When the symmetric [1-10] tilt boundary Σ19 (116) with Si solute in its core in body-centred cubic W (1.62 solute atoms/nm²) is calculated with r2SCAN (remark: this method missed its lab check), the min. E_seg, E(most stable segregation site) − E(most stable site in bulk W) is -2.26 eV.